Sc3LiIn3Si2 (space group P-62m) by PET-OMAD-S (machine-learned potential) -> V/N 18.8 A^3/atom